DFT results

ωB97M-V//ωB97X-D3(BJ) gives the gas-phase dissociation CuH(hfac) → CuH + hfac (hfac: hexafluoroacetylacetonato) (remark: not checked against measurements) a bond strength (BDE, 0 K) of 2.73 eV.

PBE0-D3(BJ)//ωB97X-D3(BJ) predicts that the unimolecular gas-phase decomposition of Ir(CO)(PH₃) to Ir(CO) + PH₃ (remark: not checked against measurements) has a bond strength (BDE, 0 K) of 1.86 eV.

r2SCAN-D4//ωB97X-D3(BJ) gives the gas-phase dissociation P(NMe2)3 → P(NMe2)2 + NMe2 (remark: not checked against measurements) a bond strength (BDE, 0 K) of 2.59 eV.

r2SCAN-D4//ωB97X-D3(BJ) gives F atom loss from gaseous RuO₃F₂ to form RuO₃F (remark: not checked against measurements) a bond strength (BDE, 0 K) of 2.27 eV.

r2SCAN-D4//ωB97X-D3(BJ) predicts that the gas-phase dissociation BMe2(StBu) → BMe(StBu) + CH3 (remark: not checked against measurements) has a bond strength (BDE, 0 K) of 3.80 eV.

B2GP-PLYP-D3(BJ)//ωB97X-D3(BJ) gives the gas-phase dissociation Zn(allyl)Cl → ZnCl + allyl (remark: not checked against measurements) a bond strength (BDE, 0 K) of 2.48 eV.

r2SCAN-D4//ωB97X-D3(BJ) predicts that the gas-phase dissociation Si(OH)2(OEt)2 → Si(OH)2(OEt) + OEt (remark: not checked against measurements; a structure keeps a stray imaginary mode) has a bond strength (BDE, 0 K) of 4.92 eV.

PBE0-D3(BJ)//ωB97X-D3(BJ) predicts that H atom loss from gaseous PbH₂ to form PbH (remark: not checked against measurements) has a bond strength (BDE, 0 K) of 2.09 eV.

r2SCAN-D4//ωB97X-D3(BJ) predicts that the gas-phase dissociation W(tBu)F5 → W(tBu)F4 + F (remark: not checked against measurements) has a bond strength (BDE, 0 K) of 4.59 eV.

CCSD(T)//ωB97X-D3(BJ) predicts that the gas-phase dissociation GeMeEt → GeMe + C2H5 (remark: not checked against measurements) has a bond strength (BDE, 0 K) of 2.60 eV.

B2GP-PLYP-D3(BJ)//ωB97X-D3(BJ) gives the gas-phase dissociation HfF3(NH3) → HfF3 + NH3 (remark: not checked against measurements) a bond strength (BDE, 0 K) of 0.92 eV.

CCSD(T)//ωB97X-D3(BJ) gives the gas-phase dissociation HfCl2 → HfCl + Cl (remark: not checked against measurements; spin-contaminated) a bond strength (BDE, 0 K) of 5.16 eV.

ωB97M-V//ωB97X-D3(BJ) predicts that the gas-phase dissociation CuCp(N2) → Cu(N2) + Cp (remark: not checked against measurements; a ligand is only loosely held, with no true bond) has a bond strength (BDE, 0 K) of 3.31 eV.

ωB97M-V//ωB97X-D3(BJ) gives the gas-phase dissociation Mg(NEt2)(OH) → Mg(NEt2) + OH (remark: not checked against measurements) a bond strength (BDE, 0 K) of 4.79 eV.

ωB97M-V//ωB97X-D3(BJ) gives the gas-phase dissociation Si(NEt2)(OMe)2 → Si(OMe)2 + NEt2 (remark: not checked against measurements) a bond strength (BDE, 0 K) of 1.73 eV.

r2SCAN-D4//ωB97X-D3(BJ) predicts that the gas-phase dissociation Cu(acac)(C2H4) → Cu(acac) + C2H4 (acac: acetylacetonato) (remark: not checked against measurements) has a bond strength (BDE, 0 K) of 2.02 eV.

PBE0-D3(BJ)//ωB97X-D3(BJ) gives the gas-phase dissociation TaCl4(NHMe) → TaCl3(NHMe) + Cl (remark: not checked against measurements) a bond strength (BDE, 0 K) of 3.84 eV.

PBE0-D3(BJ)//ωB97X-D3(BJ) predicts that the gas-phase dissociation CHClBrI → CClBrI + H (remark: not checked against measurements) has a bond strength (BDE, 0 K) of 3.73 eV.

PBE0-D3(BJ)//ωB97X-D3(BJ) gives Br atom loss from gaseous COBr to form CO (remark: not checked against measurements) a bond strength (BDE, 0 K) of 0.22 eV.

r2SCAN-D4//ωB97X-D3(BJ) predicts that O atom loss from gaseous PdOF to form PdF (remark: not checked against measurements) has a bond strength (BDE, 0 K) of 3.55 eV.

PBE0-D3(BJ)//ωB97X-D3(BJ) predicts that the gas-phase dissociation TiCl3(OSiMe3) → TiCl2(OSiMe3) + Cl (remark: not checked against measurements) has a bond strength (BDE, 0 K) of 3.97 eV.

PBE0-D3(BJ)//ωB97X-D3(BJ) gives I atom loss from gaseous CBrI₃ to form CBrI₂ (remark: not checked against measurements) a bond strength (BDE, 0 K) of 1.52 eV.

ωB97M-V//ωB97X-D3(BJ) predicts that the gas-phase dissociation ZnCl(OMe) → Zn(OMe) + Cl (remark: not checked against measurements) has a bond strength (BDE, 0 K) of 4.48 eV.

r2SCAN-D4//ωB97X-D3(BJ) gives the unimolecular gas-phase decomposition of Ir(CO)(PF₃) to Ir(CO) + PF₃ (remark: not checked against measurements) a bond strength (BDE, 0 K) of 1.95 eV.

ωB97M-V//ωB97X-D3(BJ) gives the unimolecular gas-phase decomposition of Co(CO)₄ to Co(CO)₃ + CO (remark: not checked against measurements) a bond strength (BDE, 0 K) of 1.07 eV.

ωB97M-V//ωB97X-D3(BJ) gives the gas-phase dissociation Si(iPr)F2 → SiF2 + iPr (remark: not checked against measurements) a bond strength (BDE, 0 K) of 1.30 eV.

r2SCAN-D4//ωB97X-D3(BJ) gives the gas-phase dissociation SiMe3(OAc) → SiMe2(OAc) + CH3 (remark: not checked against measurements) a bond strength (BDE, 0 K) of 3.62 eV.

B2GP-PLYP-D3(BJ)//ωB97X-D3(BJ) gives O atom loss from gaseous COI₂ to form CI₂ (remark: not checked against measurements) a bond strength (BDE, 0 K) of 7.35 eV.

B2GP-PLYP-D3(BJ)//ωB97X-D3(BJ) gives the gas-phase dissociation SiHCl2 → SiHCl + Cl (remark: not checked against measurements) a bond strength (BDE, 0 K) of 3.37 eV.

ωB97M-V//ωB97X-D3(BJ) gives the gas-phase dissociation YCl3(NCMe) → YCl2(NCMe) + Cl (NCMe: acetonitrile) (remark: not checked against measurements) a bond strength (BDE, 0 K) of 5.23 eV.

r2SCAN-D4//ωB97X-D3(BJ) predicts that the gas-phase dissociation AsH2Et → AsH2 + C2H5 (remark: not checked against measurements) has a bond strength (BDE, 0 K) of 2.33 eV.

r2SCAN-D4//ωB97X-D3(BJ) predicts that O atom loss from gaseous SO₂ to form SO (remark: not checked against measurements) has a bond strength (BDE, 0 K) of 5.42 eV.